DFT results

Within DFT-PBEsol, trigonal NiPt2I9 (P321, No. 150) (remark: doubtful: the cell and its end members may not have kept one structure) is found to have a ΔH_mix relative to PtI3 (P321) and NiI3 (P321) of -16.70 meV atom⁻¹.